Simulation summary

We ran r2SCAN+rVV10 on ordered LiTa₀.₅Nb₀.₅O₃ (No. 146) (ordered, space group R3, 60% unlike pairs) (remark: doubtful: it includes the strain energy of another functional's geometry) and found that its energy relative to the R3 ordering with 70% unlike pairs is 108.0 meV/atom.